DFT results

monoclinic (P21/c) ZrO2 with Gd on 6.25% and Ce on 3.12% of cation sites and compensating vacancies on 1.56% of O sites (fully relaxed Zr29Gd2CeO63 supercell, one special quasi-random structure) was studied in hybrid DFT (HSE06) (remark: not checked against measurements), where its minimum pseudocubic lattice parameter equals 5.182 Å, its second-longest pseudocubic lattice parameter equals 5.225 Å and its largest of the three pseudocubic cell lengths equals 5.343 Å. Within DFT (r2SCAN), tetragonal P42/nmc Hf0.5Zr0.5O2 co-doped with V on 6.25% of cation sites and N on 3.12% of anion sites (fully relaxed Hf15Zr15V2O62N2 supercell, one special quasi-random structure) (remark: not checked against measurements) is found to have a minimum pseudocubic lattice parameter of 5.068 Å, a second-longest pseudocubic lattice parameter of 5.076 Å and a largest of the three pseudocubic cell lengths of 5.245 Å. antipolar orthorhombic (Pbca) HfO2 doped with 9.38 cat.% Ca, charge-compensated by oxygen vacancies on 4.69% of the O sites (fully relaxed Hf29Ca3O61 supercell, one special quasi-random structure) was studied in DFT-PBEsol (remark: not checked against measurements), where its minimum pseudocubic lattice parameter equals 5.047 Å, its second-longest pseudocubic lattice parameter equals 5.108 Å and its largest of the three pseudocubic cell lengths equals 5.180 Å. Hf0.5Zr0.5O2:Y (18.8 cat%) in the monoclinic P21/c phase with compensating V_O on 4.69% of sites (fully relaxed Hf13Zr13Y6O61 supercell, one special quasi-random structure) was studied in DFT-PBEsol, where its minimum pseudocubic lattice parameter equals 5.184 Å, its second-longest pseudocubic lattice parameter equals 5.211 Å and its largest of the three pseudocubic cell lengths equals 5.324 Å. Within r2SCAN+rVV10, Hf0.5Zr0.5O2:Lu (6.25 cat%) in the monoclinic P21/c phase with compensating V_O on 1.56% of sites (in-plane lattice fixed to the polar phase's (001) plane at -2% biaxial strain, most stable orientation of this phase, one Hf15Zr15Lu2O63 special quasirandom structure) (remark: not checked against measurements) is found to have a minimum pseudocubic lattice parameter of 4.950 Å, a second-longest pseudocubic lattice parameter of 5.150 Å and a largest of the three pseudocubic cell lengths of 5.366 Å. tetragonal (P42/nmc) ZrO2 with Ce on 6.25% of the cation sites (clamped to the polar phase's (001) plane at -1% biaxial strain, in its own lowest orientation, one quasi-random Zr30Ce2O64 cell) was studied in r2SCAN+rVV10 (remark: not checked against measurements), where its minimum pseudocubic lattice parameter equals 5.037 Å, its second-longest pseudocubic lattice parameter equals 5.121 Å and its largest of the three pseudocubic cell lengths equals 5.236 Å. monoclinic (P21/c) ZrO2 with Al on 3.12% and Ga on 3.12% of cation sites and compensating vacancies on 1.56% of O sites (fully relaxed Zr30AlGaO63 supercell, one special quasi-random structure) was studied in DFT-PBEsol (remark: not checked against measurements), where its minimum pseudocubic lattice parameter equals 5.125 Å, its second-longest pseudocubic lattice parameter equals 5.172 Å and its largest of the three pseudocubic cell lengths equals 5.302 Å. tetragonal (P42/nmc) ZrO2 with Li on 6.25% of the cation sites and compensating vacancies on 4.69% of the O sites (stress-free, one quasi-random Zr30Li2O61 cell) was studied in DFT (LDA) (remark: not checked against measurements; the tetragonal cell has distorted in this method), where its minimum pseudocubic lattice parameter equals 5.061 Å, its second-longest pseudocubic lattice parameter equals 5.062 Å and its largest of the three pseudocubic cell lengths equals 5.064 Å. tetragonal (P42/nmc) Hf0.5Zr0.5O2 with Zn on 3.12% of the cation sites and compensating vacancies on 1.56% of the O sites (stress-free, one quasi-random Zr16Hf15ZnO63 cell) was studied in r2SCAN+rVV10 (remark: not checked against measurements), where its minimum pseudocubic lattice parameter equals 5.069 Å, its second-longest pseudocubic lattice parameter equals 5.069 Å and its largest of the three pseudocubic cell lengths equals 5.182 Å. Within DFT-PBEsol, centrosymmetric orthorhombic (Pbcn) HfO2 with Ti dopants on 9.38% of the metal sites (fully relaxed Hf29Ti3O64 supercell, one special quasi-random structure) (remark: not checked against measurements) is found to have a minimum pseudocubic lattice parameter of 4.876 Å, a second-longest pseudocubic lattice parameter of 5.165 Å and a largest of the three pseudocubic cell lengths of 5.689 Å. monoclinic (P21/c) Hf0.5Zr0.5O2 with Lu on 12.5% of the cation sites and compensating vacancies on 3.12% of the O sites (stress-free, one quasi-random Hf14Zr14Lu4O62 cell) was studied in DFT (r2SCAN) (remark: not checked against measurements), where its minimum pseudocubic lattice parameter equals 5.182 Å, its second-longest pseudocubic lattice parameter equals 5.204 Å and its largest of the three pseudocubic cell lengths equals 5.341 Å. Within DFT (LDA), centrosymmetric orthorhombic (Pbcn) HfO2 with In dopants on 6.25% and Nb dopants on 6.25% of the metal sites (fully relaxed Hf28In2Nb2O64 supercell, one special quasi-random structure) (remark: not checked against measurements) is found to have a minimum pseudocubic lattice parameter of 4.874 Å, a second-longest pseudocubic lattice parameter of 5.145 Å and a largest of the three pseudocubic cell lengths of 5.653 Å.